Calculated properties

1. Mn₃FeCo₂ (P4/mmm): PBEsol net magnetization 1.8 μB/atom
2. Eu2Zn2SiGe (P-6m2): mBEEF net magnetization 2.4 μB/atom
3. B2 RhFe (Pm-3m), on the lattice of RhGa: rSCAN net magnetization 2.2 μB/atom [experimental value: unstrained RhFe (CsCl-type, Pm-3m): saturation moment per atom 1.85 μB (polycrystal, 52.0 at.% Rh; high-temperature ferromagnetic phase, extrapolated to 0 K, magnetization)]
4. Mn2IrCo3Ga2 (P-4m2): BLYP net magnetization 1.0 μB/atom
5. orthorhombic BaVS₃: PBEsol net magnetization 0.1 μB/atom
6. CeCoAs₂ (P4/nmm): PBEsol+SOC net magnetization 0.1 μB/atom
7. La₂CoPtO₆ (P2₁/c), (001)-layered antiferromagnetic order: PBEsol net magnetization 0.0 μB/atom
8. Cd₂CrAl₃O₈ (R-3m), strained +2.25% in shear between [11-20] and [0001]: PBEsol net magnetization 0.2 μB/atom
9. UCoP₂ (P4/nmm), +1% [001] uniaxial strain: PBEsol net magnetization 0.4 μB/atom
10. Zr2Co3NiSi4 (P-4m2): vdW-DF-cx net magnetization 0.0 μB/atom
11. PuFe₂Si₂ (I4/mmm): r²SCAN+SOC (remark: not the ground state) net magnetization 0.2 μB/atom
12. TiV₂NbO₈ (P2/m), at 7.5 gigapascals: LAK net magnetization 0.2 μB/atom
13. Ti₃Ru (Fm-3m): r2SCAN net magnetization 0.7 μB/atom
14. TaMnNiRh (I-4m2), -0.75% uniaxial strain along [001]: PBEsol net magnetization 0.0 μB/atom
15. CsNpAgS₃ (Cmcm), +1.2% (001) biaxial strain: vdW-DF2 net magnetization 0.5 μB/atom
16. KUCuS₃ (Cmcm), +1.5% [001] uniaxial strain: PBEsol net magnetization 0.3 μB/atom
17. LiIrF₆ (R-3m): LDA net magnetization 0.2 μB/atom
18. CeAs₅ (P2₁/m), at 4.5 gigapascals: PBEsol net magnetization 0.0 μB/atom
19. MoSnTe4 (Cmc21), on the lattice of ZrSnTe4: r²SCAN+rVV10 net magnetization 0.2 μB/atom
20. HfZr₂VS₈ (C222): PBEsol+SOC net magnetization 0.1 μB/atom
21. Fe₂PtNi₃ (P4/mmm), -2.4% (001) biaxial strain: AM05 net magnetization 1.2 μB/atom
22. YTiTa₂O₈ (P2): r2SCAN net magnetization 0.1 μB/atom
23. PtPd₃Ni₄ (I4/mmm), -1.5% (001) biaxial strain: TM net magnetization 0.5 μB/atom
24. VZrS₂Se₂ (C2/m): r²SCAN+rVV10 net magnetization 0.2 μB/atom